Computed values

[HSE12s] Ti₄InSnC₂ [No. 187]: calculated E_gap = 0.00 eV
[HSE06] SiC, P on the Si site (PSi) in a sheet, 2.78% P-doped: distance between the outermost atomic planes = 0.000 angstrom, ⟨d_NN⟩ (dopant site, 3-fold coordination) = 1.731 angstrom, change in the in-plane area per atom = -0.181 %
[r2SCAN+SOC] (110) PtGaGe surface [No. 216], film 6.3 angstroms in thickness: calculated E_gap = 0.00 eV
[WC] (001) PtCu surface [No. 141], film 15.2 angstroms in thickness: mean density of states in a window of roughly ±0.2 eV centred on E_F = 1.066 states/eV per atom
[PBEsol+DMFT] MnCo₂Si [No. 123], Al on the Si site (AlSi), site fraction 1/8: maximum long-time d-shell magnetic moment in the paramagnetic phase = 3.311 Bohr magnetons, largest equal-time local magnetic moment of any d shell = 3.509 Bohr magnetons
[r2SCAN] (100) HgZn₄STe₄ surface [No. 44], film 4.3 angstroms in thickness: specific surface energy = 0.23 J m-2
[rVV10] Sb₂AsS₂ [No. 12], Ru on the S site (RuS) (3-fold site), site fraction 1/12: mean density of states in a window of roughly ±0.4 eV centred on E_F = 0.227 states/eV per atom
[r2SCAN+SOC] (0001) CrSi2-type NbGe₂ surface, film 11.3 angstroms in thickness (remark: doubtful: it includes the strain energy of another functional's geometry): specific surface energy = 1.88 J m-2
[HSE06] BeHg₃S₂Te₂ [No. 8] (remark: doubtful: the k-mesh, or the interpolation on it, may be too coarse): calculated E_gap = 0.19 eV
[HSE06+D3] ZrSSe [Pmn21], sheet, 2 layers: calculated smallest direct gap = 1.550 eV
[PBEsol] RbNdO2 [R-3m]: magnetic moment per atom = 0.75 μ_B/atom
[MACE-MPA-0 (machine-learned potential)] Sr₂AgGe₂ [No. 12]: E_f = -0.52 eV atom⁻¹
[HSE06] (010) BiAs₃Se₆ surface [No. 11], film 7.7 angstroms in thickness (remark: doubtful: it includes the strain energy of another functional's geometry): specific surface energy = 0.12 J m-2
[HISS] Ca₂Ag₃AlSn₄ [No. 115]: mean density of states in a window of roughly ±0.4 eV centred on E_F = 0.169 states/eV per atom
[LDA] (101) RbSrCl₂Br surface [No. 127], film 9.4 angstroms in thickness: electron affinity χ = 3.01 eV
[HSE06] Au₂Cu₃InSn₆ [No. 8]: mean density of states in a window of roughly ±0.4 eV centred on E_F = 0.298 states/eV per atom